Within CCSD(T)//ωB97X-D3(BJ), the gas-phase ion-pair formation e⁻ + CClBrI → CBrI⁺ + Cl⁻ + e⁻ (remark: not checked against measurements) is found to have a thermochemical threshold energy at 0 K of 7.87 eV. the gas-phase dissociative electron attachment e⁻ + ZrCl4(OH2) → ZrCl4⁻ + H2O was studied in B2GP-PLYP-D3(BJ)//ωB97X-D3(BJ) (remark: not checked against measurements), where its thermochemical threshold energy at 0 K equals -0.90 eV. Within r²SCAN-D4//ωB97X-D3(BJ), the gas-phase electron-impact dissociative ionization WH6 + e⁻ → H⁺ + WH5 + 2e⁻ (remark: not checked against measurements) is found to have a thermochemical threshold energy at 0 K of 16.32 eV. the gas-phase dissociative ionization e⁻ + TaCl(OH) → Ta(OH) + Cl⁺ + 2 e⁻ was studied in r²SCAN-D4//ωB97X-D3(BJ) (remark: not checked against measurements; a ground state's spin is unsure), where its thermochemical threshold energy at 0 K equals 18.58 eV. Within CCSD(T)//ωB97X-D3(BJ), the gas-phase ion-pair dissociation e⁻ + BCl2Br → BClBr⁺ + Cl⁻ + e⁻ (remark: not checked against measurements) is found to have a thermochemical threshold energy at 0 K of 8.71 eV. Br⁻ production by DEA to gas-phase GeFBr with GeF as the neutral fragment was studied in PBE0-D3(BJ)//ωB97X-D3(BJ) (remark: not checked against measurements), where its thermochemical threshold energy at 0 K equals 0.37 eV. the gas-phase ion-pair formation e⁻ + VCl3(SMe) → VCl2(SMe)⁺ (rearranged) + Cl⁻ + e⁻ was studied in B2GP-PLYP-D3(BJ)//ωB97X-D3(BJ) (remark: not checked against measurements), where its thermochemical threshold energy at 0 K equals 8.33 eV. Within PBE0-D3(BJ)//ωB97X-D3(BJ), the gas-phase dissociative electron attachment e⁻ + Ni(OH)(acac) → Ni(OH) + acac⁻ (acac: acetylacetonato) (remark: not checked against measurements) is found to have a thermochemical threshold energy at 0 K of 1.50 eV.